Simulation summary

Compound  Symmetry  Case  Theory  Remark  Result
gas-phase reaction W(CO)5(PF3) → W(CO)5 + PF3  -  -  a collision-limit estimate on PBE0-D3(BJ)  not checked against measurements  upper bound on log10(k∞/s⁻¹) at 200 °C -2.5; upper bound on log10(k∞/s⁻¹) at 300 °C 1.0; upper bound on log10(k∞/s⁻¹) at 400 °C 3.6
alpha-GeTe  R3m, No. 160  scandium incorporated on the germanium sublattice, μi = μi(pure element) for every species  HSE06  a hybrid suits this metal reservoir poorly; not checked against measurements  formation energy ΔEf with the Fermi level at the center of the bandgap -2.61 eV; defect charge state q (EF at midgap) 1 e; charge-state +1 formation energy (EF at the VB maximum) -2.97 eV
gas-phase EI fragmentation pathway GeH2Cl + e⁻ → GeH2 + Cl⁺ + 2e⁻  -  -  B2GP-PLYP-D3(BJ)//ωB97X-D3(BJ)  not checked against measurements  thermochemical threshold at 0 K 15.92 eV
the reaction HCOOH* → HCO* + OH* on Ru(10-11)  -  -  optB88-vdW//rev-vdW-DF2  the same calculation in rev-vdW-DF2 missed its lab check  barrier height from the adsorbed reactant to the transition state 0.21 eV; transition-state level on the energy profile, with the gas-phase reactant as zero -0.86 eV
otherwise clean silicon (001)-(2×1) surface  -  reaction In(CH3)2* → InCH3* + CH3* (decomposition of an adsorbed fragment; the group's CH3 moves to a surface Si atom that is three or more bonds from its site, and its In atom bonds to a surface Si atom that is two bonds from its site) at the two atoms of one dimer (Si-In(CH3)2 and Si-CH3), surface supercell of 2.36 nm²  r2SCAN+rVV10  not checked against measurements; the surface rearranged as it relaxed  ΔE_rxn, product at the best site found -1.80 eV
isolated neutral Sr–I diatomic system  -  spin-polarized (unrestricted), lowest state found  scalar-relativistic r2SCAN  -  expectation value of S² at a separation of 1.4 Å 3.76; expectation value of S² at a separation of 1.5 Å 1.15; expectation value of S² at a separation of 1.6 Å 0.75; expectation value of S² at a separation of 1.8 Å 0.75; expectation value of S² at a separation of 2 Å 0.75; expectation value of S² at a separation of 2.2 Å 0.75
gas-phase dissociative ionization e⁻ + Ta(NtBu)(NH2)3 → Ta(NH2)3⁺ + NtBu + 2 e⁻  -  -  PBE0-D3(BJ)//ωB97X-D3(BJ)  not checked against measurements  thermochemical threshold at 0 K 11.54 eV
the gas-phase dissociation Bi(OtBu)3⁺ → Bi(OtBu)2 + OtBu⁺ (rearranged)  -  -  ωB97M-V//ωB97X-D3(BJ)  not checked against measurements  reaction energy for dissociation at 0 K 0.40 eV
Mg substituting for one Al atom at a depth of 4.0 Å in Al-terminated Al3Ta(110)  -  -  rev-vdW-DF2  this method missed its lab check on pure metals  E_sub (Mg replacing Al, solid Mg and Al as references) 0.92 eV
the gas-phase dissociative electron attachment e⁻ + In(SiCl3)Cl2 → InCl2 + SiCl3⁻  -  -  r2SCAN-D4//ωB97X-D3(BJ)  not checked against measurements  thermochemical threshold at 0 K -0.41 eV
gaseous Al2(NEt2)2H4 in the saturated vapor over solid Al2(NEt2)2H4  -  crystal of discrete molecules packed in P21/c, 2 f.u. in the primitive cell  rev-vdW-DF2  this method missed its lab check on differences between like compounds; melting and decomposition are ignored; this method overstates metal-organics' vapor pressures, on average over tenfold; a very soft mode may overstate the entropy and pressure; this functional's sublimation energies depend on the pseudopotentials  mole fraction in the saturated vapor at a total pressure of 1 Torr 1
OH-terminated amorphous Al2O3 (7.2 OH nm⁻²)  -  reaction O-[C3H9Si]* + HfCl4 → O-HfCl3* + [C3H9Si]Cl at a full inhibitor layer of (dimethylamino)trimethylsilane (bound by SiMe3(NMe2) + H* → SiC3H9* + C2H7N; 2.7 per nm²), less one molecule per cell,, supercell area of 1.11 nm²  r2SCAN+rVV10  one patch of a glass that a learned potential made; the slab has a lower form  transition-state Bader charge of the reacting O atom -1.54 e; transition-state Bader charge of the reacting Si atom 2.91 e; transition-state Bader charge of the reacting Hf atom 2.59 e; transition-state Bader charge of the reacting Cl atom -0.68 e
cleavage of the Si–N bond of the silicon nitride cluster model Si(OH)3-NHSiH3 by NH3 in aqueous solution  -  explicit solvation by 3 further H2O, 1 mol dm⁻³ etchant, by an associative mechanism  ωB97M-V/SMD//B3LYP-D4  this method missed its lab check; the change with temperature is unreliable; ωB97M-V's Si-N barriers are far below those from measured etch rates  overall free-energy barrier ΔG‡ (80 °C, largest climb from the reactants or any earlier minimum) 92.3 kJ/mol; log10 of the per-bond transition state theory rate in s⁻¹ at 80 °C in 1 M etchant -0.8
gaseous RuCl(OH)⁺  -  quartet, cation of: chloro(hydroxo)ruthenium  PBE0-D3(BJ)//ωB97X-D3(BJ)  the doublet is spin-contaminated, so the true gap may differ much  doublet–quartet electronic energy gap (ED − EQ) 0.48 eV
Cu(111) under a methylated silica monolayer that faces it with 2 metal-bound oxygens and 2 hydroxyl groups per Si8O12 cell  -  model of a low-dielectric-constant material  rev-vdW-DF2  not checked against measurements; an idealized interface  energy gained as the hydroxylated monolayer bonds to the metal and releases H2 (positive if favorable) 0.162 J/m²
near-interfacial V_O defect with one H atom added, a-HfO2 on a-InGaZn4O7  -  in the amorphous HfO2, 0.2 Å away from interface 1  HISS  one site in one model; includes a wider rearrangement of the stack; not checked against measurements  energy gain on capture of a free H atom (positive if bound) without change of the charge state +1 3.66 eV
aqueous cleavage of the Si-H bond of Si(NH2)3-H (a cluster model of hydrogen-rich nitride or polysilazane) by OH⁻  -  explicit solvation by 3 further H2O, 1 mol dm⁻³ etchant, by an associative mechanism  DLPNO-CCSD(T)/CBS//B3LYP-D4 plus ωB97M-V/SMD solvation  this method missed its lab check  G(reactant complex) − G(separated reactants) at 25 °C 32.6 kJ/mol; Gibbs free energy of the first transition state (Si-O bond formation and H transfer) relative to the separated reactants at 25 °C 67.9 kJ/mol; G_rel of the 1st intermediate (adduct, T = 25 °C, referenced to separated reactants) 28.2 kJ/mol; ΔG‡(TS2) with respect to the separated reactants for Si–H bond scission at 25 °C 62.0 kJ/mol; G(INT2) − G(separated reactants) at 25 °C (bond broken, new group on the center) 29.3 kJ/mol; G(TS3, H transfer) − G(isolated reactants) at 25 °C 27.9 kJ/mol
peroxo species hosting self-trapped holes (charge state +2) in reduced-density a-InGaZnO4 (4.75 g/cm³)  -  Fermi level at the conduction band minimum, against the perfect film  DD-PBE0  a learned potential made the glass; not checked against measurements, and a related check on crystals missed  standard deviation over sites at the top of the valence band of the formation energy (charge +2) 0.25 eV
amorphous SiO2 with 4.1 OH per nm²  -  reaction C6H15OSi* + H* → C6H16OSi at a full inhibitor layer of (tert-butyl)(dimethylamino)dimethylsilane (bound by SiMe2(tBu)(NMe2) + H* → SiC6H15* + C2H7N; 2.1 per nm²), 1.45 nm² cell  HSE06-D3(BJ)//r2SCAN+rVV10  r2SCAN+rVV10 missed its lab check on layers' densities and losses; one patch of a glass that a learned potential made; the slab has a lower form  reaction energy to the separated products 2.59 eV
single Ge-for-W substitution 1.2 Å under the terminating Si plane of tetragonal WSi2(112)  -  Ge displaced from the lattice site after relaxation  r2SCAN+rVV10 on rescaled rev-vdW-DF2 geometries  the same calculation in rev-vdW-DF2 missed its lab check on pure metals; a host atom moved far off its site; metastable, as the impurity lies lower away from the site  E_sub (Ge replacing W, solid Ge and W as references) 2.98 eV; seg. energy (ref. like site at depth 5.1 Å, negative favors this site) -1.53 eV
gas-phase EI fragmentation pathway CoCl3 + e⁻ → CoCl2 + Cl⁺ + 2e⁻  -  -  CCSD(T)//ωB97X-D3(BJ)  not checked against measurements; a large triples correction  thermochemical threshold at 0 K 14.72 eV
the gas-phase dissociative electron attachment e⁻ + TiEtCl2 → TiEtCl⁻ (rearranged) + Cl  -  -  B2GP-PLYP-D3(BJ)//ωB97X-D3(BJ)  not checked against measurements; a ground state's spin is unsure  thermochemical threshold at 0 K 4.25 eV
gaseous ZnH2  -  name: zinc dihydride  binary-encounter-Bethe (BEB) theory on Hartree-Fock orbitals with an ωB97M-V threshold  not checked against measurements  electron-impact ionization rate constant (Maxwellian EEDF, Te = 2 eV) 1.1e-16 m³/s; electron-impact ionization rate constant (Maxwellian EEDF, Te = 3 eV) 9.4e-16 m³/s; electron-impact ionization rate constant (Maxwellian EEDF, Te = 5 eV) 6e-15 m³/s; electron-impact ionization rate constant (Maxwellian EEDF, Te = 10 eV) 2.9e-14 m³/s
CoAl  Pm-3m, No. 221  slip by 1/2[1-11] on (110), 3% out-of-plane tensile strain, with work against the resulting constant stress counted in the energy  r2SCAN  not checked against measurements  unstable stacking-fault energy, also relaxed sideways 1257 mJ/m²; fractional slip displacement at the energy maximum, with lateral as well as normal relaxation 0.5